Compound & System & Theory & Mean length of its Si-Si bonds to the surface (before the kick) [Å] & Si-F bond length within the group (before the kick) [Å] & Total Bader charge of the group (before the kick) [e] \\
\hline
initially bare Si(100), with buckled dimers (p(2×2)), then modified (added HF: 0.8 per nm²) & recoil ejection of SiF from the surface, kick along the outward normal to the group SiF as a whole, which has 3 Si-Si bonds to the surface and whose Si lies 1.49 Å below the highest atom, 1.18 nm² cell at 0 K & r²SCAN & 2.37 & 1.62 & -0.02 \\